When HfNiGa [P6̄2c] is calculated with r²SCAN, the colour CIELAB (L*) is 79, the colour CIELAB (a*) is -1, the colour CIELAB (b*) is 1 and the colour CIELAB (C*) is 2.
When CaIn2Bi2 [Cmcm] is calculated with r2SCAN+rVV10, the band centre from the Fermi level (filled shells, Bi 6p) is -2.36 eV.
When Mg₂CrV₃O₁₁ [P1̄] is calculated with HSE06, the sizes of the largest moments within atomic spheres (Cr) is 2.37 μB.
We ran r²SCAN on BaMgSn [P63/mmc] and found that its nearest neighbours (Mg–Sn) is 2.86 Å, its nearest neighbours (Ba–Mg) is 3.76 Å and its nearest neighbours (Ba–Sn) is 3.77 Å.
When Fr₂RbAsF₆ [Fm3̄m] is calculated with r²SCAN, the mean Bader charge (Fr) is 0.94 e, the mean Bader charge (Rb) is 0.90 e, the mean Bader charge (As) is 2.01 e and the mean Bader charge (F) is -0.80 e.
We ran r²SCAN on Ti₄AlC₃ [P6₃/mmc] and found that its interband ε2 (3 eV) is 17 and its interband ε2 (5 eV) is 12.
We ran r²SCAN on Ba2Pd6GaAs [R-3m] and found that its absorption of a small sphere in water (400 to 700 nm) is 19 μm²/μm³ and its absorption of a small sphere in water (700 to 1350 nm) is 5.3 μm²/μm³.
We ran r²SCAN on CaCu₂F₆ [C2/m] and found that its energy above hull is 48 meV/atom, its cohesive energy is 4.29 eV/atom and its density is 3.85 g/cm³.